First-principles data

## C2H5O3Re (P21/c)
r²SCAN+rVV10 results
mean Bader charge (Re): 2.65 e
mean Bader charge (H): 0.06 e
mean Bader charge (C): -0.20 e
mean Bader charge (O): -0.85 e

## Tl3NaF6 (Fm-3m)
DFT (r2SCAN) results
mean Bader charge (Na): 0.90 e
mean Bader charge (Tl): 1.23 e
mean Bader charge (F): -0.76 e

## ScAgCs2Cl6 (Fm-3m)
r²SCAN+rVV10 results
mean Bader charge (Cs): 0.88 e
mean Bader charge (Ag): 0.66 e
mean Bader charge (Sc): 2.00 e
mean Bader charge (Cl): -0.74 e

## Fe3As2O16 (P1)
r²SCAN+U results
mean Bader charge (Fe): 1.88 e
mean Bader charge (As): 2.87 e
mean Bader charge (O): -0.71 e

## AlLiCs2Br6 (Fm-3m)
r²SCAN+rVV10 results
mean Bader charge (Cs): 0.85 e
mean Bader charge (Li): 0.92 e
mean Bader charge (Al): 2.36 e
mean Bader charge (Br): -0.83 e

## Pu2CeNaS4 (P2/m)
DFT (r2SCAN) results
mean Bader charge (Na): 0.86 e
mean Bader charge (Ce): 1.70 e
mean Bader charge (Pu): 1.57 e
mean Bader charge (S): -1.43 e

## Mn3W2Si (R-3m)
DFT (r2SCAN) results
mean Bader charge (W): 0.25 e
mean Bader charge (Mn): 0.00 e
mean Bader charge (Si): -0.50 e

## ZnCo2Nb2 (P4/mbm)
DFT (r2SCAN) results
mean Bader charge (Nb): 1.05 e
mean Bader charge (Co): -0.96 e
mean Bader charge (Zn): -0.17 e

## Y4SiTeSe2 (P2/m)
r²SCAN+rVV10 results
mean Bader charge (Y): 1.71 e
mean Bader charge (Si): -2.21 e
mean Bader charge (Te): -1.48 e
mean Bader charge (Se): -1.57 e

## Cr2GeC MAX phase (P63/mmc)
DFT (r2SCAN) results
mean Bader charge (Cr): 1.11 e
mean Bader charge (Ge): -0.63 e
mean Bader charge (C): -1.58 e

## Ru4Ti5Zr (P4/mmm)
DFT (r2SCAN) results
mean Bader charge (Zr): -0.02 e
mean Bader charge (Ti): 1.23 e
mean Bader charge (Ru): -1.54 e

## Zr2HfMgN (P4/mmm)
DFT (r2SCAN) results
mean Bader charge (Mg): 1.45 e
mean Bader charge (Hf): 0.01 e
mean Bader charge (Zr): 0.41 e
mean Bader charge (N): -2.27 e

## KYMgTe3 (Cmcm)
r²SCAN+rVV10 results
mean Bader charge (K): 0.82 e
mean Bader charge (Y): 1.88 e
mean Bader charge (Mg): 1.59 e
mean Bader charge (Te): -1.43 e

## Cs2Mn3InF12 (R-3m)
r²SCAN+U results
mean Bader charge (Cs): 0.95 e
mean Bader charge (Mn): 1.81 e
mean Bader charge (In): 2.19 e
mean Bader charge (F): -0.79 e

## Zn3NiBa4 (Pmm2)
DFT (r2SCAN) results
mean Bader charge (Ba): 0.98 e
mean Bader charge (Ni): -1.14 e
mean Bader charge (Zn): -0.92 e

## MnFrF4 (P4/n)
r²SCAN+U results
mean Bader charge (Fr): 0.95 e
mean Bader charge (Mn): 2.04 e
mean Bader charge (F): -0.75 e